{"formula": "Cu", "sg": "Fm-3m", "case": "free-standing 3.04 nm thick (100) film, 17 atomic layers", "xc": "PBEsol on rescaled r2SCAN geometries", "remark": "this method missed its lab check on elements' work functions", "electron work function [eV]": 4.64}